Computed values

AuSe (Fmmm)
functional: r2SCAN+D4
exfoliation energy: 20.8 meV/Å²

SrCd2Br6 (P-31m)
functional: rev-vdW-DF2
exfoliation energy: 10.7 meV/Å²